At the r2SCAN level, Pt10CdIn (Cmmm) (+0.8% biaxial strain in the (001) plane) shows a maximum first-shell bond length around indium of 2.845 angstrom and a lattice strain perpendicular to the (001) planes of -1.114 %.
At the PBEsol level, Zr4N2O5 (I4cm) (+2% biaxial strain parallel to (110)) shows a cell volume per atom of 12.0 Å^3/atom.